Compound	Symmetry	Case	Theory	Remark	Result
Ba2Sr2Se3Te	Pmmm	-2% biaxial strain in the (001) plane	sX-LDA	-	computed electronic band gap 2.1 eV
Zn2Au4MnTi	P4/mmm	-	PBEsol+DMFT	-	maximum dynamically screened moment of a d shell in the paramagnetic state 3.732 μ_B; largest instantaneous d-electron local moment 3.825 μ_B
MoVNb3C5	Cm	-	r2SCAN meta-GGA	-	density 7.566 g/cm³; mean NN distance 2.156 angstrom; cell length a 9.827 angstrom; unit-cell parameter b 4.400 angstrom; cell parameter along the c axis 6.951 angstrom; conventional-cell β 134.8 °
AgTa	P4/mmm	-	OFR2	-	E_f 0.4 eV atom⁻¹
LaSc3O6	Imm2	-	GGA-PBEsol	-	mean atomic volume 12 Å^3/atom
HfMg2GeO6	R3	+2.4% strain applied along the [0001] axis	MN12-L	-	computed electronic band gap 4.9 eV
MgSn2Cl6	C2/m	-	vdW-DF2	doubtful: it includes the strain energy of another functional's geometry	E_f -1.6 eV atom⁻¹
NiY5Se4	I4/m	-	MACE-MPA-0 (machine-learned potential)	-	mean atomic volume 24 Å^3/atom
Y3SiN	Cmcm	biaxially strained by -0.5% in the (001) plane	r2SCAN meta-GGA	-	DOS within ~0.2 eV of E_F 0.816 states/eV per atom; strain energy 0.594 meV atom⁻¹; average in-plane normal stress (+ tensile, − compressive) -0.856 GPa
Pt2SnHfS8	C2/c	-	PET-OMAD-S+D3(BJ) (machine-learned potential)	-	mean atomic volume 20 Å^3/atom
Zn4Mg3Te7	Cm	-	HSE06 hybrid DFT	-	bulk modulus B 43 GPa
PdLaSi2	Cmcm	-	GGA-PBEsol	-	bulk modulus B 116 GPa
Pd3In	Pm-3m	+2.4% biaxial strain in the (110) plane	PET-OMAD-S (machine-learned potential)	-	strain energy 12.70 meV atom⁻¹; average in-plane normal stress (+ tensile, − compressive) 5.286 GPa
Ca2NiZn2	Immm	-	PET-OMat-S (machine-learned potential)	-	E_f -0.2 eV atom⁻¹
C3H5N9	P-1	-	HISS	-	effective mass of electrons 1.96 m₀
PtHfS3Te	P3m1	+4.5% strain applied along the [0001] axis	HSE06 hybrid DFT	-	strong optical absorption onset E_onset at 10 μm⁻¹ 1.766 eV; reflectance at 589 nm 39.99 %; real part of the complex refractive index at 589 nm 3.623; Im(ñ) at 589 nm 1.667; real part of the complex refractive index at 193 nm 2.472; Im(ñ) at 193 nm 1.935
CsOsF6	R-3m	-0.5% uniaxial strain along [1-100]	rVV10	-	largest local magnetic moment (spin contribution) 2.191 μ_B
In8Ge3	C2/m	biaxially strained by +1.2% in the (001) plane	GGA-PBEsol	-	cell length a 10.01 angstrom; unit-cell parameter b 4.765 angstrom; cell parameter along the c axis 11.42 angstrom; density 7.191 g/cm³; mean NN distance 3.072 angstrom; smallest first-neighbour distance of indium 3.108 angstrom
MnS6F2	C2/m	biaxially strained by -1.2% in the (010) plane	PBEsol+DMFT	-	maximum dynamically screened moment of a d shell in the paramagnetic state 4.884 μ_B; largest instantaneous d-electron local moment 4.895 μ_B
CrSi	P213	-4.5% uniaxial strain along [110]	BEEF-vdW	-	DOS within ~0.2 eV of E_F 1.089 states/eV per atom; strain energy 26.70 meV atom⁻¹; uniaxial normal stress (compression negative) -15.54 GPa
indium monotelluride	Pm-3m	-	r2SCAN meta-GGA	-	DOS within ~0.2 eV of E_F 0.600 states/eV per atom; average band velocity magnitude at E_F 7.318 10⁵ m/s
InAg2Gd	P4/mmm	P4/mmm ordering, 67% unlike pairs	GGA-PBEsol	-	bulk modulus B 75 GPa
C2H4N2Te2	P2_1/c	-	HSE06+D3(BJ)	-	effective mass of electrons 1.01 m₀
Ti8Ru3Ag	P4/mmm	-	WC	-	DOS within ~0.4 eV of E_F 0.909 states/eV per atom